We ran LDA on 1T-chromium disulfide and found that its net magnetic moment μ is 0.69 μ_B/atom.
We ran SevenNet-0 (machine-learned potential) on CsNaWCl6 in P312 and found that its V/N is 35.2 A^3/atom.
When W2Mo4C5Si in P3m1, #156 is calculated with r²SCAN, the V/N is 11.1 A^3/atom.
We ran HSE06 on Zr2RuCo3 in R-3m, #166 (remark: doubtful: the cells may be in different spin or electronic states, so their differences needn't come from the stated change) and found that its lowest zone-center optical phonon frequency (negative if imaginary) is 72.68 cm⁻¹.